First-principles data

Formula & Symmetry & Method & E − E(P63mc, form 1) [meV/atom] \\
\hline
3C-SiC & F-43m & GFN1-xTB (tight binding) & -10.70 \\
15R-zinc monosulfide & No. 160 & PBE & -0.30 \\